Computed values

compound & space group & case & theory & N↑ − N↓ summed over all B atoms [electrons] & N↑ − N↓ summed over all N atoms [electrons] & N↑ − N↓ summed over all S atoms [electrons] \\
\hline
BN & F$\bar{4}$3m & nearest-neighbor S$_\text{N}$–V$_\text{B}$ pair, spin-1/2 defect with charge -1 in a roughly C_3v configuration & PBEsol on HSE06 geometries & 0.10 & 0.61 & 0.29 \\